First-principles data

AgZn2O(BO3) (space group P21/c), element: Ag, temperature: 600, vacancies: 2
functional: PET-MAD, by classical dynamics
remark: perhaps an upper limit
log₁₀ of the silver self-diffusion coefficient (or its upper limit) from molecular dynamics with a universal machine-learning potential at 600 K with 2% of Ag sites vacant: -6.41 cm²/s